DFT results

## Ba2As in No. 62
r²SCAN results
a-axis lattice constant: 8.181 Å
cell parameter along the b axis: 5.020 Å
lattice parameter c: 10.80 Å

## Ti2CAs in No. 166
r²SCAN results
a-axis lattice constant: 3.239 Å
lattice parameter c: 17.69 Å

## Ag2SiS3 in No. 9, zinc incorporated on the silver sublattice (site 1 of 2), 1 of 12 replaced
GGA-PBEsol results
a-axis lattice constant: 6.502 Å
cell parameter along the b axis: 11.84 Å
lattice parameter c: 6.670 Å
mean distance between the dopant and its 4 nearest neighbours: 2.347 Å
relative change in volume per atom: 0.097 %

## Mg3ZrCu8 in P3m1
r²SCAN results
a-axis lattice constant: 4.944 Å
lattice parameter c: 8.032 Å

## Nb2ScMgN4 in No. 10
r²SCAN results
a-axis lattice constant: 5.328 Å
cell parameter along the b axis: 3.084 Å
lattice parameter c: 5.484 Å

## NaBH3 in P-1, Li substituting for Na, 1 in 12
r²SCAN results
a-axis lattice constant: 4.431 Å
cell parameter along the b axis: 4.745 Å
lattice parameter c: 5.479 Å
mean distance between the dopant and its 5 nearest neighbours: 2.067 Å
relative change in volume per atom: -1.752 %

## ordered TaW0.5Mo0.5S4 in No. 44
r²SCAN+D3(BJ) results
a-axis lattice constant: 3.245 Å
cell parameter along the b axis: 24.59 Å
lattice parameter c: 5.622 Å

## Pb3SnS2Se2 in P4/mmm
r²SCAN results
a-axis lattice constant: 4.263 Å
lattice parameter c: 12.13 Å
mass per unit volume: 7.253 g/cc
mean NN distance: 2.999 Å
min. internuclear distance: 2.972 Å